Calculated properties

Compound & Symmetry & System & Theory & Remark & Result \\
\hline
4H-silicon carbide & P63mc & carbon-arsenic pair (C_i–As_Si), 4H polytype, charge 0, Cs symmetry, local vibrational mode: the 2nd highest of 2, mostly of atoms other than the defect's C, in a phonon gap & RPBE at r²SCAN's lattice & its lab check passed, but had no case like this & mode frequency (harmonic) 711 cm^-1 \\
CHCCHCHC* → CCHCHCC* + H* on Al/Cu-terminated η2-CuAl(001) (axes b < c < a) & - & - & rev-vdW-DF2 & - & C-H bond length in the transition state (breaking bond) 1.55 angstrom; imaginary frequency of the transition state (magnitude, rigid slab) 1017 cm^-1; Bader charge on the adsorbate in the transition state (net) -3.00 e; ΔZPE‡ (forward) -0.18 eV \\
hafnium carbide (HfC) & Fm-3m & tin diffusion via vacancies, on Hf's site, paired with a vacancy of Hf & PBEsol on r²SCAN geometries & the same calculation in r2SCAN missed its lab check; a lower resting form isn't counted; a lower path may be missing & activation energy for diffusion with a frozen-in vacancy concentration 4.18 eV \\
amorphous gallium zinc oxide with an atomic Ga:Zn ratio of 1:1 & - & Zn atom (bonded to 4 O; 3.67 Å from the defect) at an O vacancy (charge +2; the missing O was bonded to 1 Ga and 3 Zn; nearest metals Ga at 2.1 Å, Zn at 2.2 Å, Zn at 2.3 Å, Zn at 2.4 Å and Zn at 3.7 Å) & LAK on r²SCAN geometries & such values missed their lab check; a learned potential made the glass & ⁶⁷Zn quadrupolar coupling constant C_Q 33.1 MHz \\
cubic yttrium oxide & Ia-3 & silicon-fluorine pair (Si_Y–F_O), in its lowest form at each charge & DD-r²SCAN & not checked against measurements & relaxation volume at charge -1, Fermi level at the top of the valence band 5.7 Å³; defect relaxation volume in charge state -1 at EF = E_CBM 1.1 Å³ \\
extra Ti atom in OSG (SiCOH) with a methyl group on every Si & - & charge +2, mean over cells' lowest sites & r²SCAN & the glass is a bond-switching model & electrons lost by Ti according to Bader charge analysis 1.61 e; net spin moment 2 Bohr magnetons \\
zinc selenide (ZnSe) & - & lead-on-zinc substitution (Pb_Zn), in its lowest form at each charge & HSE & not checked against measurements & principal value of the isotropic elastic dipole tensor, P, for q = +1 and EF = E_VBM (positive = expansive) 9.5 eV \\
adsorbed Fe monomer on the clean (0001) surface of beta-Si3N4 & - & unreacted with the surface & GGA-PBEsol & the same calculation in r2SCAN+rVV10 missed its lab check; the surface is metastable, as it has a lower form & binding energy relative to the free atom (positive = bound) 5.15 eV \\